Calculated properties

## SnPd6Sb2 (P-62m)
DFT-r2SCAN results
near-Fermi-level density of states (DOS, window half-width ≈ 0.2 eV): 0.360 states/eV per atom

## ZrCoC (P-62m), (10-10) surface, 20.6 Å film
HSE12s results
near-Fermi-level density of states (DOS, window half-width ≈ 0.2 eV): 0.177 states/eV per atom
spin polarization near the Fermi level: 48.48 %
maximum local spin moment: 2.212 μ_B

## MgNiN (P4/mmm), (110) surface, 8.8 Å film
DFT-r2SCAN results
near-Fermi-level density of states (DOS, window half-width ≈ 0.2 eV): 0.380 states/eV per atom
spin polarization near the Fermi level: -22.51 %
maximum local spin moment: 0.745 μ_B

## NiPdFe2 (I4/mmm)
DFT-HSE06 results
near-Fermi-level density of states (DOS, window half-width ≈ 0.2 eV): 0.369 states/eV per atom
spin polarization near the Fermi level: -45.91 %
maximum local spin moment: 3.285 μ_B

## CoFeSi (P-62m)
DFT-PBEsol results
near-Fermi-level density of states (DOS, window half-width ≈ 0.2 eV): 0.834 states/eV per atom
spin polarization near the Fermi level: -48.92 %
polycrystalline shear modulus in the Voigt-Reuss-Hill approximation: 84.95 GPa
isotropic Young's modulus in the Voigt–Reuss–Hill (VRH) scheme: 224.7 GPa
C11: 310.9 GPa
C12: 135.8 GPa

## Ti5Ru6As (Immm), (001) surface, 19.3 Å film
BEEF-vdW results
near-Fermi-level density of states (DOS, window half-width ≈ 0.2 eV): 0.521 states/eV per atom

## CuAu3Hf2, slab cut parallel to the (110) plane, t ≈ 7 Å, outermost Au atoms replaced with Hg
DFT-PBEsol results
near-Fermi-level density of states (DOS, window half-width ≈ 0.2 eV): 0.708 states/eV per atom

## Mo2WTaP4 (P3m1), (11-20) facet, 6.4 Å thick film
optB88-vdW results
near-Fermi-level density of states (DOS, window half-width ≈ 0.2 eV): 0.853 states/eV per atom

## In2Ti3, slab cut parallel to the (10-11) plane, ~8 Å thick ({411} of the parent cubic lattice), outermost In replaced by Al
DFT-HSE06 results
near-Fermi-level density of states (DOS, window half-width ≈ 0.2 eV): 0.441 states/eV per atom
spin polarization near the Fermi level: -23.82 %
maximum local spin moment: 1.286 μ_B

## W4Nb (C2/m), (110) facet, 12.7 Å thick film
DFT-HSE06 results
near-Fermi-level density of states (DOS, window half-width ≈ 0.2 eV): 0.469 states/eV per atom

## PdSrSi (P213), (001) facet, 6.5 Å thick film
DFT-PBEsol results
near-Fermi-level density of states (DOS, window half-width ≈ 0.2 eV): 0.528 states/eV per atom

## CrP2, slab cut parallel to the (100) plane, around 7 Å in thickness
MS0 results
near-Fermi-level density of states (DOS, window half-width ≈ 0.2 eV): 0.319 states/eV per atom

## FeCoNi3 (Cmcm), (010) surface, 17.3 Å film
DFT-PBEsol results
near-Fermi-level density of states (DOS, window half-width ≈ 0.2 eV): 0.980 states/eV per atom
spin polarization near the Fermi level: -66.16 %
maximum local spin moment: 2.715 μ_B

## GaNiV (P-6m2), (11-20) facet, 6.1 Å thick film
DFT-HSE06 results
near-Fermi-level density of states (DOS, window half-width ≈ 0.2 eV): 0.682 states/eV per atom

## RbFrO4 (C2/m), (010) facet, 4.3 Å thick film
r2SCAN+D3(BJ)-ATM results
near-Fermi-level density of states (DOS, window half-width ≈ 0.2 eV): 1.906 states/eV per atom

## NiMo4Ta5 (P4/mmm)
r2SCAN+rVV10 results
near-Fermi-level density of states (DOS, window half-width ≈ 0.2 eV): 0.727 states/eV per atom

## Hf5CN4 (I4/mmm)
DFT-HSE06 results
near-Fermi-level density of states (DOS, window half-width ≈ 0.2 eV): 0.232 states/eV per atom

## RuTl2Cl2Br4 (C2/m), (001) facet, 17.5 Å thick film
DFT-PBEsol results
near-Fermi-level density of states (DOS, window half-width ≈ 0.2 eV): 0.559 states/eV per atom
spin polarization near the Fermi level: -94.37 %
maximum local spin moment: 1.210 μ_B

## L12 Ru3Nb (Pm-3m), (311) facet, 5.8 Å thick film
DFT (LDA) results
near-Fermi-level density of states (DOS, window half-width ≈ 0.2 eV): 1.310 states/eV per atom

## Bi2AuPd3Sb6 (R-3), (0001) facet, 3.7 Å thick film
DFT-HSE06 results
near-Fermi-level density of states (DOS, window half-width ≈ 0.2 eV): 0.291 states/eV per atom

## SnIrRuMg (F-43m), (110) facet, 4.4 Å thick film
DFT (LDA) results
near-Fermi-level density of states (DOS, window half-width ≈ 0.2 eV): 1.144 states/eV per atom

## Pd3MgP (P21/m), (010) facet, 7.8 Å thick film
SOGGA results
near-Fermi-level density of states (DOS, window half-width ≈ 0.2 eV): 0.544 states/eV per atom

## Nb, (111) film, about 11 Å thick, with Ti for the outermost Nb
TASK results
near-Fermi-level density of states (DOS, window half-width ≈ 0.2 eV): 1.147 states/eV per atom

## AuPd4Nb5 (P4/mmm), (110) facet, 7.9 Å thick film
DFT-PBEsol results
near-Fermi-level density of states (DOS, window half-width ≈ 0.2 eV): 1.002 states/eV per atom

## HfZr2C3 (P-3m1), (10-10) surface, 14.2 Å film
r2SCAN+rVV10+SOC results
near-Fermi-level density of states (DOS, window half-width ≈ 0.2 eV): 0.337 states/eV per atom

## Ni2RuW (I4/mmm), (100) facet, 5.4 Å thick film
DFT-PBEsol results
near-Fermi-level density of states (DOS, window half-width ≈ 0.2 eV): 1.443 states/eV per atom

## Cu3Pd3Cr (P63/m), (0001) facet, 8.8 Å thick film
DFT-r2SCAN results
remark: not the ground state
near-Fermi-level density of states (DOS, window half-width ≈ 0.2 eV): 0.708 states/eV per atom
spin polarization near the Fermi level: 48.53 %
maximum local spin moment: 3.697 μ_B

## CaPtAl2, (11-20) film, about 9 Å thick (on the ordered crystal's own axes)
TASK results
near-Fermi-level density of states (DOS, window half-width ≈ 0.2 eV): 0.376 states/eV per atom

## SrAs (P-6m2), (11-20) surface, 9.6 Å film
DFT-PBEsol results
remark: doubtful
near-Fermi-level density of states (DOS, window half-width ≈ 0.2 eV): 0.341 states/eV per atom

## Ti2HfScSb2 (I4mm)
DFT-PBEsol results
near-Fermi-level density of states (DOS, window half-width ≈ 0.2 eV): 0.788 states/eV per atom
polycrystalline shear modulus in the Voigt-Reuss-Hill approximation: 53.89 GPa
isotropic Young's modulus in the Voigt–Reuss–Hill (VRH) scheme: 139.8 GPa
C11: 150.6 GPa
C12: 93.74 GPa
C13: 88.14 GPa

## CuSr, slab cut parallel to the (11-20) plane, t ≈ 8 Å, outermost Cu atoms replaced with Ag
DFT-PBEsol results
near-Fermi-level density of states (DOS, window half-width ≈ 0.2 eV): 0.594 states/eV per atom

## MoTiC (R3m), (11-20) facet, 7.5 Å thick film
DFT-r2SCAN results
remark: doubtful: the cells may differ in a second way, such as a distortion that only some of them made, so their differences needn't come from the stated change
near-Fermi-level density of states (DOS, window half-width ≈ 0.2 eV): 0.722 states/eV per atom